Calculated properties

When the etch step (*O)3HfF + HF(g) → (*O)2HfF2···*OH (HF adding across the Hf-O back bond; Hf in place of the reacting Si atom) on hydroxylated α-cristobalite SiO₂(101) (4.9 OH/nm², single silanols) (1.63 nm² surface cell) is calculated with r²SCAN+rVV10 (remark: so low a frequency is only rough), the lower limit of the transition-state imaginary vibrational frequency is 100 1/cm.